| compound | space group | case | functional | remark | result |
|---|---|---|---|---|---|
| Ni<sub>2</sub>In<sub>3</sub>Bi | #42 | - | PET-OMat-S (machine-learned potential) | - | lowest q = 0 optical phonon frequency ν<sub>opt</sub> (minus sign if imaginary) 77.24 cm^-1 |
| Mg5La | P4/mmm | - | HSE06 hybrid DFT | - | density of states N(E) averaged over approximately E<sub>F</sub> ± 0.2 eV 0.370 states/eV per atom |
| C4Cl3CoO4Si | R3 | +0.75% uniaxial strain along [11-20] | r²SCAN+D3(BJ) | - | atomic volume 18.8 Å³/atom |
| TaRuCo<sub>2</sub> | #139 | +0.8% biaxial strain in the (001) plane | DFT (PBEsol) | - | density of states N(E) averaged over approximately E<sub>F</sub> ± 0.2 eV 0.877 states/eV per atom; mean magnitude of the group velocity on the Fermi surface 2.833 10⁵ m/s; E(ε) − E(0) 2.375 meV/atom; ⟨σ<sub>∥</sub>⟩ (tension positive) 3.716 GPa |
| Ni<sub>5</sub>Cu<sub>3</sub> | #65 | - | r2SCAN meta-GGA | - | atomic volume 10.8 Å³/atom |
| gamma-TeO<sub>2</sub> | - | - | HSE06+BSE | - | 50th-percentile optical transition energy 6.204 eV |
| HgGeBi<sub>2</sub> | #122 | - | r2SCAN meta-GGA | - | a-axis lattice constant 6.639 Å; lattice parameter c 12.74 Å; ρ<sub>calc</sub> 8.176 g/cm^3; average nearest-neighbor distance 2.804 Å; shortest Ge–X distance (X in the first shell) 2.771 Å; maximum first-shell bond length around germanium 2.771 Å |
| Sr<sub>3</sub>Cd<sub>2</sub>Sn<sub>2</sub> | #71 | - | DFT (PBEsol) | - | ρ<sub>calc</sub> 5.380 g/cm^3; average nearest-neighbor distance 3.075 Å; a-axis lattice constant 4.521 Å; unit-cell edge length b 4.795 Å; lattice parameter c 20.65 Å; ⟨d⟩ from the Cd site to its 3 NNs 2.824 Å |
| Ru<sub>3</sub>RhCo<sub>6</sub> | #156 | +4.5% uniaxial strain along [1-100] | HSEsol | - | density of states N(E) averaged over approximately E<sub>F</sub> ± 0.2 eV 0.476 states/eV per atom; spin polarization near E<sub>F</sub> -16.68 %; largest atomic spin magnetic moment 2.208 Bohr magnetons |
| Ca<sub>3</sub>NiMnO<sub>6</sub> | #167 | - | r2SCAN meta-GGA | not the ground state | computed band-gap energy 2.22 eV |
| Y2Ag2Cd3 | C2/m | - | HSE06 hybrid DFT | - | computed band-gap energy 0.00 eV |
| Rb2HgSe2 | C2/m | on the lattice of Cs2HgSe2 | r2SCAN meta-GGA | - | electron effective mass m* 0.38 mₑ |
| La<sub>2</sub>Co<sub>3</sub>RuGe<sub>4</sub> | #115 | - | WC | - | density of states N(E) averaged over approximately E<sub>F</sub> ± 0.2 eV 0.642 states/eV per atom; spin polarization near E<sub>F</sub> 16.02 %; largest atomic spin magnetic moment 0.587 Bohr magnetons |
| SnTe | #62 | -0.5% uniaxial strain along [010] | r²SCAN+rVV10 | - | maximum first-shell bond length around tellurium 2.983 Å; ⟨ε<sub>⊥</sub>⟩ 0.221 % |
| MnFe<sub>3</sub>Sn<sub>4</sub> | #146 | - | DFT (PBEsol) | - | ρ<sub>calc</sub> 9.179 g/cm^3; average nearest-neighbor distance 2.589 Å; a-axis lattice constant 7.089 Å; lattice parameter c 8.696 Å; ⟨d⟩ from the Sn site to its 13 NNs 2.883 Å |
| monoclinic CMn2 | C2/m | ↑↓↑↓ spin order | r2SCAN meta-GGA | - | magnetic moment per atom 0.00 μB per atom |
| Pd<sub>5</sub>Ag<sub>2</sub>Sb | #139 | - | PET-OMat-S (machine-learned potential) | - | isotropic shear modulus μ (Hill approximation) 37.96 GPa; E<sub>VRH</sub> 103.8 GPa; second-order elastic constant C<sub>11</sub> 173.5 GPa; second-order elastic constant C<sub>12</sub> 92.76 GPa; second-order elastic constant C<sub>13</sub> 122.0 GPa; second-order elastic constant C<sub>33</sub> 153.0 GPa |
| Li<sub>2</sub>SrGeSe<sub>4</sub> | #121 | at 0.5 GPa | r2SCAN meta-GGA | - | hole conductivity effective mass (directional harmonic mean) 0.649 mₑ; 50th-percentile optical transition energy 5.932 eV |
| Sc<sub>2</sub>InSe | #160 | - | r2SCAN meta-GGA | - | heat of formation -1.09 eV atom⁻¹ |
| Ca2Ir4CdSi3 | P-4m2 | - | r2SCAN meta-GGA | - | atomic volume 17.6 Å³/atom |
| Co<sub>4</sub>CuSe<sub>8</sub> | #216 | -1% biaxial strain in the (111) plane | DFT-LDA | - | density of states N(E) averaged over approximately E<sub>F</sub> ± 0.4 eV 0.624 states/eV per atom |
| MoCr<sub>2</sub>Ge | #40 | - | LAK | - | density of states N(E) averaged over approximately E<sub>F</sub> ± 0.2 eV 0.647 states/eV per atom |
| CoNi5 | P-62m | +1% biaxial strain in the (0001) plane | EAM (force field) | - | atomic volume 11.2 Å³/atom |
| Ni2Mo3O8 | P63mc | +2% uniaxial strain along [0001], other dimensions held | DFT (PBEsol) | doubtful: a label or description may not fit the structure that was computed | magnetic moment per atom 0.30 μB per atom |
| ScTiPt | #189 | - | PET-OMat-S (machine-learned potential) | - | atomic volume 18.8 Å³/atom |
| La2BiTe | Cmme | - | HSE06 hybrid DFT | - | atomic volume 35.1 Å³/atom |
| Pt<sub>3</sub>AgCu<sub>4</sub>In<sub>4</sub> | #156 | - | PET-OMat-S (machine-learned potential) | without LO-TO splitting | highest Γ-point phonon frequency 172 cm^-1 |
| PbCaSn<sub>2</sub>O<sub>6</sub> | #123 | - | DFT (PBEsol) | - | electron effective mass m* 0.24 mₑ |
| demicheleite-(Br) (BiSBr) | Pnma | +2.4% biaxial strain in the (010) plane | r²SCAN+D3(BJ) | doubtful | hole conductivity effective mass (directional harmonic mean) 1.138 mₑ |
| antifluorite Mg<sub>2</sub>C | - | -2% uniaxial strain along [111] | GLLB-SC | - | computed band-gap energy 1.83 eV |
| Al<sub>2</sub>Zr<sub>2</sub>Se<sub>3</sub>S<sub>3</sub> | #6 | on the lattice of Sc2Zr2Se3S3 | BEEF-vdW | - | density of states N(E) averaged over approximately E<sub>F</sub> ± 0.2 eV 0.390 states/eV per atom |
| Sn3Cl4Br2 | P-3m1 | - | rev-vdW-DF2 | - | heat of formation -1.09 eV atom⁻¹ |